transition-state theory on r2SCAN+rVV10 (no better than guessing on published processes) predicts that the initial uptake of tricarbonyl(trimethylenemethane)ruthenium after the inhibitor (dimethylamino)trimethylsilane (100 Pa; a layer with a one-molecule gap in each cell wherever it stays) on bare Ru(0001) versus α-cristobalite SiO2(101) with 4.9 Cl per nm² (gas-phase precursor at a pressure of 10 Pa) (remark: this method missed its lab check on sticking probabilities; first steps on ideal surfaces, not a film's selectivity; this approach missed its lab check on selectivity; uptake on Ru(0001) may be too high) has a log10 of the uptake rate on Ru(0001) over that on chlorinated cristobalite (150 °C) of 20.6, a log10 of the uptake rate on Ru(0001) over that on chlorinated cristobalite (250 °C) of 17.2 and a log10 of the uptake rate on Ru(0001) over that on chlorinated cristobalite (350 °C) of 14.9.